## Si(001)-(2×1):H with rebonded SB steps, reaction SiH4(g) + H* → SiH3* + H2(g) (exchange with a surface group; the molecule's Si atom gives one of its own H atoms to the leaving group, and takes the surface's) at a surface Si atom that is rebonded to a step, A = 4.73 nm² per surface cell
rev-vdW-DF2//r2SCAN+rVV10 results
remark: not checked against measurements
binding energy before reaction (negative if bound): -0.20 eV
ΔE_rxn from the separated reactants to the separated products: -0.21 eV
reaction energy to the adsorbed product state, referenced to the separated reactants, before desorption: -0.27 eV
desorption energy of the volatile product: 0.06 eV

## amorphous Al2O3 with 7.2 OH per nm², trichloro(propyl)silane adsorbed, 1.11 nm² cell, gas at 10 Pa
transition-state theory on optB88-vdW//r2SCAN+rVV10 results
remark: not checked against measurements; includes a surface proton's move; one patch of a glass that a learned potential made; the slab has a lower form
log10 of the equilibrium fractional coverage of the molecular (non-dissociated) precursor state at 250 °C, ignoring its reactions: -7.0

## clean (110) facet of W, (cyclopentadienyl)tris(dimethylamido)hafnium adsorbed on a full inhibitor layer of (dimethylamino)trimethylsilane (bound by SiMe3(NMe2) → SiC5H14N* + ½ H2; 2.0 per nm²), less one molecule per cell,, A = 1.48 nm² per cell
r2SCAN+rVV10 results
remark: not checked against measurements
adsorption energy for molecular (undissociated) adsorption, negative if favorable: -2.19 eV

## gas-phase ion-pair formation e⁻ + WF5(NHtBu) → WF4(NHtBu)⁺ + F⁻ + e⁻
r2SCAN-D4//ωB97X-D3(BJ) results
remark: not checked against measurements
Eth (thermochemical, 0 K): 8.92 eV

## second transition state in the aqueous cleavage of the Al-O bond of [Al(OH)3-OSi(OH)3]⁻ (a cluster model of a silicate of Al) by HF with H3O⁺, 3 further explicit waters, etchant at 1 mol/L, its parts already together, a path on which the metal first binds the new group; at this point: H transfer
B3LYP-D4/C-PCM results
Al–O distance to the leaving group: 1.901 Å
imaginary frequency (absolute value): 614 1/cm

## wurtzite BeO [P63mc], interstitial F, charge -1, no free-carrier scattering, 1e20 defects/cm³
PBEsol (partly with r2SCAN force constants) + T-matrix and Boltzmann transport results
remark: the same calculation in r2SCAN missed its lab check on dopants that give free carriers; the defect's scattering is probably a little low
κL (⊥ c, 300 K): 151 W/mK
phonon thermal conductivity parallel to the c-axis at T = 300 K: 150 W/mK

## amorphous In-Ga-Zn oxide (In:Ga:Zn = 2:1:2), Zn atom (neighbours O at 1.93, 1.94 and 2.11 Å; nearest metal In at 3.00 Å; 1.89 Å from the defect) at an O vacancy (charge +1; the missing O was bonded to 2 In, 1 Ga and 1 Zn; nearest metals Ga at 1.8 Å, Zn at 1.9 Å, In at 2.7 Å, In at 2.7 Å and Zn at 3.3 Å)
DFT-r2SCAN results
remark: a learned potential made the glass; this form is never the stable one in HSE06
local s spin magnetization inside the PAW sphere: 0.048 electrons
atomic p spin population (PAW sphere): 0.045 electrons
net spin of d character in the atom's projector augmented-wave sphere: 0.003 electrons

## Mo(110) slab, initially bare, with N surface coverage of 3.6 atoms per square nanometre, surface area of 0.84 nm² per cell
r2SCAN+rVV10 results
remark: from a provisional projection
initial-state average ICOHP of the back bonds to Mo left unbroken, for surface Mo that gains 1 added N neighbours: -2.27 eV
bond-averaged ICOHP for intact back bonds from surface Mo with 1 added N to neighboring Mo, after modification: -2.02 eV

## fragmentation of adsorbed RuH2(PF3)2 into RuH2(PF3) and PF3 adspecies on Al-terminated RuAl(100)
optB88-vdW//rev-vdW-DF2 results
remark: the same calculation in rev-vdW-DF2 missed its lab check
activation energy (Ea) relative to the adsorbed reactant state: 1.65 eV

## uncovered (0001) face of ruthenium, surface Ru atom (bonded to 9 Ru, and to Mo of the adsorbate; level with the adsorbate-free surface's top heavy atom) beside the adsorbed product of the step MoO2Cl2 → MoO2Cl* + Cl*, coverage 0.99 × 10¹⁴ cm⁻²
PBEsol ΔSCF on r2SCAN+rVV10 geometries results
remark: its lab check passed, but had no case like this; the product may have lower forms
ruthenium 3d5/2 electron binding energy below the Fermi level after calibration against a single experimental peak: 279.73 eV
binding energy offset of the ruthenium 3d5/2 photoemission peak from the substrate's own peak: -0.26 eV

## decomposition SiClI3* → SiClI2* + I* over MnP-structured RhSi (011), Si termination, axes b < a < c
r2SCAN+rVV10//rev-vdW-DF2 results
remark: the same calculation in rev-vdW-DF2 missed its lab check; a reactant or product has no intact minimum; further bonds break past the saddle
activation energy (Ea) relative to the adsorbed reactant state: 0.05 eV
transition-state energy referenced to the vapor-phase reactant: -0.91 eV

## product complex (PC) for the ligand exchange SiF4(g) + Al(CH3)2Cl(g) → SiClF3(g) + Al(CH3)2F(g), 2S+1 = 1
ωB97X-D3(BJ) results
entropy relative to the separated reactants at 298 K and 1 bar: -140.5 J/(mol K)
F···Al separation in the additional bonding contact between the reactants: 2.16 Å
Mayer bond index of the additional F–Al bond joining the two reactants: 0.21
net Hirshfeld charge on the first reactant moiety: -0.13 e